According to r2SCAN, the hydrogen-oxygen pair (H_i–O_i) in HfZrO4 in Pc, No. 7 (polar orthorhombic phase, Hf and Zr in alternate (001) planes, charge -1, on the O site with 2 Hf at 2.04 to 2.14 Å and 1 Zr at 2.17 Å, atom: O with 2 Hf at 2.05 to 2.07 Å, 1 Zr at 2.18 Å and 5 O at 2.35 to 2.65 Å, part of the defect) has a ground-state partial charge on oxygen from Bader analysis of -1.28 e.
At the HSE06 on r²SCAN geometries level, a Ga atom (bonded to 4 O; to 5 O without the defect; 2.24 Å from the defect) at an O vacancy holding one H (charge +1; as H on metal; the missing O was bonded to 3 Ga and 1 Zn; nearest metals Ga at 1.8 Å, Ga at 2.2 Å, Ga at 2.3 Å, Zn at 2.3 Å and Ga at 2.9 Å) in amorphous 1:3:2 indium-gallium-zinc oxide (remark: such values missed their lab check; a learned potential made the glass) shows a ⁷¹Ga C_Q of -19.8 MHz.
At the HSE06 at r²SCAN's lattice level, the boron-vacancy pair (BSi–VSi) in zinc-blende SiGe (an ordered alloy, charge -1, Cs symmetry, local vibrational mode: the highest of 3, mainly a stretch of Ge-B) (remark: another spin is lower in r2SCAN) shows a harmonic vibrational frequency (64-site supercell, single k-point) of 577 cm-1.
According to HSE06-D3//r²SCAN+rVV10, SiMe2Cl2 adsorbed on bare Si(100), with buckled dimers (p(2×2)) (coverage 0.85 per nm², reacted: split into SiC2H6Cl (on Si) and Cl (on Si), 1 Si-Cl bond opened) (remark: the same calculation in r2SCAN+rVV10 missed its lab check; other products may be lower) has a reactive adsorption energy relative to the gas-phase molecule (negative = exothermic) of -2.63 eV.
According to ωB97M-V//r²SCAN+rVV10, tricarbonyl(trimethylenemethane)ruthenium adsorbed on a full inhibitor layer of butanoic acid (bound by nPrCOOH + OH* → C4H7O2* + H2O; 0.7 per nm²) on methylated a-SiO2 (SiOCH model) with 2.8 Si-CH3 and 1.4 OH per nm² (1.45 nm² cell) (remark: not checked against measurements; one patch of a glass that a learned potential made; the slab may have a lower form) has an E_ads of the molecule (negative = bound) of -0.59 eV.
At the HSE06 on r²SCAN geometries level, a Ga atom (bonded to 4 O; to 5 O without the defect; 2.15 Å from the defect) at an O vacancy (charge +2; the missing O was bonded to 1 In, 2 Ga and 1 Zn; nearest metals Zn at 2.0 Å, In at 2.1 Å, Ga at 2.2 Å, Ga at 2.3 Å and In at 3.7 Å) in amorphous In-Ga-Zn oxide (In:Ga:Zn = 3:1:2) (remark: such values missed their lab check; a learned potential made the glass; includes a lasting rearrangement of the glass) shows a ⁷¹Ga C_Q of -13.3 MHz.
According to detailed balance with unit sticking on r²SCAN+rVV10//rev-vdW-DF2, Mo((CH3)3CN)2Cl2 adsorbed on Mo(110) (remark: the same calculation in rev-vdW-DF2 missed its lab check on binding energies; some starts fell apart, so it may be short-lived) has a log10 of the desorption rate constant in s⁻¹ at 200 °C of -45.2, a log10 of the desorption rate constant in s⁻¹ at 300 °C of -33.8 and a log10 of the desorption rate constant in s⁻¹ at 400 °C of -25.9.
According to r²SCAN+rVV10, P substituting for N at the 180° domain wall on (10-10) in wurtzite AlN (the zigzag inversion boundary IDB*, charge 0, one defect per 93 Å² of wall) (remark: not checked against measurements) has an E_b to the domain wall (positive if attractive) of 0.032 eV and a magnitude of ΔE between the domains on either side of the wall of 0.000 eV.
At the HSE06 on r²SCAN geometries level, an O atom (bonded to 1 Ga and 3 Zn; 3.51 Å from the defect) at an O vacancy holding one H (charge -1; as H on metal; the missing O was bonded to 3 Ga; nearest metals Ga at 1.8 Å, Ga at 2.0 Å, Ga at 2.3 Å, In at 2.8 Å and Ga at 2.9 Å) in amorphous In-Ga-Zn oxide (In:Ga:Zn = 1:4:1) (remark: such values missed their lab check; a learned potential made the glass; metals trap two of the electrons, and in HSE06 such forms are almost never as stable as charge +1; includes a lasting rearrangement of the glass) shows an electric quadrupole coupling constant C_Q of the O-17 nucleus of 3.56 MHz.
At the LC-ωPBE-D3(BJ)/SMD//B3LYP-D4 level, the aqueous cleavage of the Si-N bond of Si(NH2)3-N(SiH3)2 (a cluster model of silicon nitride) by H3PO4 with H3O⁺ (3 further explicit waters, etchant at 1 mol/L, its parts already together, associative path) (remark: this method missed its lab check) shows a G(reactant complex) − G(separated reactants) at 25 °C of -42.2 kJ mol⁻¹, a free energy of the Si–O bond-forming transition state TS1 relative to the isolated reactants at 25 °C of -26.5 kJ mol⁻¹, a Gibbs energy change from the separated reactants to the first intermediate (adduct) at 25 °C of -109.3 kJ mol⁻¹, a Gibbs free energy of the second intermediate (adduct) relative to the separated reactants at 25 °C of -91.4 kJ mol⁻¹, a Gibbs energy of the third activated complex (Si-O bond forming) minus the summed Gibbs energies of the individual reactants at 25 °C of -84.6 kJ mol⁻¹ and a Gibbs free energy change for forming the third intermediate (adduct) from the isolated reactants at 25 °C of -128.7 kJ mol⁻¹.
According to r2SCAN, Pb on Sn's site in rutile SnO2 in P42/mnm has a Bader charge of the Pb atom in charge state 0 of 2.26 e.
According to r²SCAN+rVV10, the reaction Si-O + H2O → Si-OH + H-O of one molecule with one Si-O bond in porous organosilicate glass (SiCOH) with two methyl groups to three Si (modelled as Si27C18O45H54) (at one 1.61 Å bond picked for a low transition state, with the attacked Si bonded to 4 O, and the leaving O to 2 Si at an angle of 133° to the bond) (remark: this method missed its lab check on reaction energies; the glass is a bond-switching model) has a reaction energy relative to the gas-phase molecule and the pristine glass (negative = exothermic) of -0.22 eV.
According to PBEsol on HSE06 geometries, the silicon-vacancy pair (SiGa–VIn) in InGaZnO4 in P2/m, No. 10 (Ga and Zn ordered in rows, charge -1, spin 1/2, on the In site with 6 O at a mean 2.19 Å, about C1 symmetry, nucleus: Ga with 5 O at 1.87 to 2.15 Å, 4.79 Å from the atom with the most spin) (remark: the sign means little, as η is near 1) has a C_Q(⁶⁹Ga) of -6.70 MHz.
At the r2SCAN level, rock-salt ZrN in Fm-3m (r2SCAN structure) shows a ρ₀ × λ, isotropic constant electron mean free path of 6.69 ×10⁻¹⁶ Ω m².
At the HSE06 on r²SCAN geometries level, an extra La atom in hydrogenated amorphous silicon carbonitride (SiCN:H) with 39% H (mean over cells' lowest sites) (remark: not checked against measurements; the glass is a bond-switching model) shows a charge-state transition level (3+/+) referenced to the VBM of 1.02 eV and a charge-state transition level (+/0) referenced to the VBM of 3.26 eV.
According to HSE06 on r²SCAN geometries, an O atom (bonded to 2 In and 1 Ga; 3.80 Å from the defect) at interstitial H (charge -1; as H on metal; nearest metals Ga at 1.6 Å, Ga at 2.0 Å, Ga at 2.8 Å, In at 3.2 Å and In at 3.2 Å) in amorphous InGaO_x (In/Ga = 1/1) (remark: such values missed their lab check; a learned potential made the glass; usually not the lowest form at this charge) has an electric quadrupole coupling constant C_Q of the O-17 nucleus of 5.19 MHz.
According to r²SCAN+rVV10, the reaction Ru(dmbd)(CO)3 → Ru(dmbd)(CO)2* + CO (Ru(dmbd)(CO)3 = tricarbonyl(2,3-dimethylbutadiene)ruthenium) at a full inhibitor layer of acetylacetone (enol) (bound by Hacac + NH2* → C5H7O2* + NH3; 3.4 per nm²), less one molecule per cell, on a-Si3N4 with 4.3 NH2/nm² and 4.3 NH/nm² (1.16 nm² cell) (remark: not checked against measurements; a higher saddle may lie on the way; a spectator ligand has slipped on or left its metal; from a constrained structure, not a true saddle; its edge-sharing tetrahedra may be unusually reactive; one patch of a glass that a learned potential made; the constraint may raise the top; the slab has a lower form; the true top may be higher) has an E_TS relative to the separated reactants of 2.96 eV, an activation energy from the adsorbed state of 3.74 eV and a shift of the transition-state energy by the inhibitor, inhibited less uninhibited surface, each at its best site of 1.96 eV.
According to r²SCAN+rVV10, 1,2,4-triazole adsorbed on bare Ru(0001) (coverage 0.99 per nm², intact) (remark: this method missed its lab check) has an E_ads (negative for stable adsorption) of -1.61 eV.
At the transition-state theory on ωB97M-V//r²SCAN+rVV10 level, the reaction Ru(dmbd)(CO)3 → Ru(dmbd)(CO)2* + CO (Ru(dmbd)(CO)3 = tricarbonyl(2,3-dimethylbutadiene)ruthenium) on non-crystalline Ta2O5 with 4.7 surface OH groups per square nanometer (1.27 nm² cell, gas at 10 Pa) (remark: r2SCAN+rVV10 missed its lab check on sticking probabilities; one patch of a glass that a learned potential made; other bonds change too; the slab has a lower form) shows an Arrhenius parameter E_a for the rate constant from the adsorbed state at 250 °C of 1.64 eV, a log10 of the rate constant from the adsorbed state in s⁻¹ at 250 °C of -2.4, a log10 of the reverse rate constant in s⁻¹ at 250 °C of 6.6 and a log10 of the reaction probability per impingement at T = 250 °C of -10.2.
According to r²SCAN+rVV10, the reaction B-N + H2 → B-H + H-N of one molecule with one B-N bond in a-SiBCN (8 at.% H, Si28B24N54C8H10 supercell) (mean over 3 typical bonds) (remark: barely checked against measurements; the glass is a bond-switching model; this glass's gap and easiest reactions may be those of defects; probably about 0.2 eV too low, to judge by coupled cluster on molecules; at some sites the attacked bond doesn't fully break) has a transition-state energy relative to the gas-phase molecule and pristine glass of 1.83 eV and an activation barrier ΔE‡ referenced to the molecule's most stable precursor state at the bond of 1.98 eV.
According to PBE0-D3(BJ)/SMD//B3LYP-D4, the aqueous-phase oxidation of SiH2(OH)-Ge(SiH3)3 (a model cluster for SiGe) with H2O2 at the Si-Ge bond (3 further explicit waters, etchant at 1 mol/L, multistep oxidation) (remark: this method missed its lab check; ωB97M-V's barriers for Ge and SiGe are far above those from measured etch rates) has a Δ‡G at 25 °C (greatest increase from the reactants or any preceding local minimum) of 77.9 kJ mol⁻¹ and a log10 of the reaction rate per bond in 1/s from the Eyring equation at 25 °C with 1 M etchant of -0.9.
At the HSE06 on r²SCAN+rVV10 geometries level, a van der Waals stack of two identically oriented H-MoTe2 monolayers arranged as AbA BcB (under a vertical pressure of 0.5 GPa, sites lettered from the bottom, anions in capitals) (remark: not checked against measurements) shows a calculated band gap of 1.5 eV.
According to ωB97M-V//PBE0-D3(BJ), gaseous TiH has a quartet-to-broken-symmetry-doublet energy difference of 34.2 kJ mol⁻¹.
At the LC-ωPBE-D3(BJ)/SMD//B3LYP-D4 level, the aqueous cleavage of the Si-O bond of Si(CH3)-O at a corner of the cage Si4O6, whose other corners bear H (a cluster model of a low-k organosilicate) by HF (3 further explicit waters, etchant at 1 mol/L, associative path) (remark: this method missed its lab check) shows a Δ‡G at 25 °C (greatest increase from the reactants or any preceding local minimum) of 61.0 kJ mol⁻¹ and a log10 of the reaction rate per bond in 1/s from the Eyring equation at 25 °C with 1 M etchant of 2.1.
According to PBEsol, the TaC(001)/Rh(111) (rock-salt/fcc) heterostructure (listed from the bottom up, matched at 3:5 surface cells, strained by up to 2.2%, each crystal's close-packed rows turned from the last one's by 14°) (remark: the same calculation in r2SCAN missed its lab check; an idealized interface) has a W_adh for TaC (bottom)/Rh (top) of 3.36 J m-2.
At the HSE06 level, ScRe2 in P6_3/mmc, No. 194 (r2SCAN structure) shows a ⟨v_F⟩ of 5.55 ×10⁵ m/s.
At the CCSD(T)//ωB97X-D3(BJ) level, the gas-phase ion-pair formation e⁻ + LuH2 → LuH⁺ + H⁻ + e⁻ (remark: not checked against measurements) shows a thermochemical threshold at 0 K of 8.17 eV.
At the r²SCAN + Landauer transport level, fcc Rh Σ5 (210)[001] symmetric tilt grain boundary with Mn segregant (substituting for Rh, 3.1 solute atoms per nm²) (remark: this method missed its lab check on pure metals' clean boundaries; what a magnetic solute adds depends strongly on the functional; may not be converged) shows a spin-up channel area-specific resistance of 0.811 fΩ m² and a RA_↓ of 0.923 fΩ m².
According to r²SCAN+rVV10, orthorhombic antipolar Hf0.5Zr0.5O2 (space group No. 61, Pbca) containing indium on 12.5% and niobium on 12.5% of its cation sites (stress-free, one quasi-random Hf12Zr12In4Nb4O64 cell) has a cell volume normalised by the number of cation sites of 33.09 Å3.
At the HSE06 level, Mg3Ir in P6_3/mmc, No. 194 (r2SCAN structure) shows a product of bulk resistivity and electron mean free path for current along a, with constant mean free path of 15.9 ×10⁻¹⁶ Ω m², a product of bulk resistivity and electron mean free path for current along c, with constant mean free path of 13.2 ×10⁻¹⁶ Ω m² and a ρλ product (constant mean free path, from the direction-averaged conductivity) of 14.9 ×10⁻¹⁶ Ω m².
According to PBE0-D3(BJ)//ωB97X-D3(BJ), the gas-phase dissociative ionization e⁻ + InBr2I → InBrI⁺ + Br + 2 e⁻ (remark: not checked against measurements) has a thermochemical threshold at 0 K of 10.70 eV.
At the r2SCAN level, an interstitial Al atom in borosilicate glass with a B:Si ratio of 4:15 (Fermi level at mid-gap) (remark: not checked against measurements; the glass is a bond-switching model) shows an equilibrium charge state of 1 e.